Q: What does ωB97X-D3(BJ) give for gaseous RhCp(CO)(NCMe)⁻ (doublet, rearranged, anion of: (acetonitrile)(carbonyl)(cyclopentadienyl)rhodium)?
A: The d_min(Rh–C) is 1.801 Å and the internuclear separation R(Rh–N) is 2.776 Å.

Task: estimate the ωB97X-D3(BJ) result for gaseous RhMe(CO)3⁻ (doublet, anion of: tricarbonyl(methyl)rhodium).
Answer: shortest Rh–C bond length (central atom to ligand) 1.882 Å, maximum centre-to-ligand Rh–C distance 2.156 Å, smallest angle between two Rh–C bonds at the same Rh atom 85 deg and largest C–Rh–C bond angle 171 deg

Task: estimate the ωB97X-D3(BJ) result for gaseous RhCp(N2)⁺ (doublet, cation of: (cyclopentadienyl)(dinitrogen)rhodium).
Answer: shortest Rh–C bond length (central atom to ligand) 2.147 Å, maximum centre-to-ligand Rh–C distance 2.227 Å, centre-to-ligand Rh–N distance 2.077 Å and angle subtended at Rh by the cyclopentadienyl ring centre and the N atom 134 deg

Q: What does ωB97X-D3(BJ) give for gaseous RhCp(PH3)⁺ (doublet, cation of: (cyclopentadienyl)(phosphine)rhodium)?
A: The shortest Rh–C bond length (central atom to ligand) is 2.138 Å, the maximum centre-to-ligand Rh–C distance is 2.248 Å, the internuclear separation R(Rh–P) is 2.303 Å and the angle subtended at Rh by the cyclopentadienyl ring centre and the P atom is 130 deg.

Task: estimate the ωB97X-D3(BJ) result for gaseous RhCp(CO)(NMe3)⁻ (doublet, anion of: carbonyl(cyclopentadienyl)(trimethylamine)rhodium).
Answer: shortest Rh–C bond length (central atom to ligand) 1.799 Å, maximum centre-to-ligand Rh–C distance 2.602 Å, internuclear separation R(Rh–N) 2.610 Å, C–Rh–Cp(centroid) 151 deg, C-Rh-N bond angle 94 deg and angle subtended at Rh by the cyclopentadienyl ring centre and the N atom 115 deg

Q: What does ωB97X-D3(BJ) give for gaseous Rh(chd)⁺ (singlet, cation of: (1,3-cyclohexadiene)rhodium)?
A: The shortest Rh–C bond length (central atom to ligand) is 2.076 Å and the maximum centre-to-ligand Rh–C distance is 2.083 Å.

Q: What does ωB97X-D3(BJ) give for gaseous Rh(C2H4)(CO) (name: carbonyl(ethylene)rhodium)?
A: The shortest Rh–C bond length (central atom to ligand) is 1.913 Å, the maximum centre-to-ligand Rh–C distance is 2.154 Å and the C-Rh-C2H4 angle is 142 degrees.

Q: What does ωB97X-D3(BJ) give for gaseous RhCp(CO)(PH3)⁻ (doublet, anion of: carbonyl(cyclopentadienyl)(phosphine)rhodium)?
A: The shortest Rh–C bond length (central atom to ligand) is 1.840 Å, the maximum centre-to-ligand Rh–C distance is 2.726 Å, the internuclear separation R(Rh–P) is 2.191 Å, the C–Rh–Cp(centroid) is 138 deg, the C-Rh-P bond angle is 93 deg and the angle subtended at Rh by the cyclopentadienyl ring centre and the P atom is 129 deg.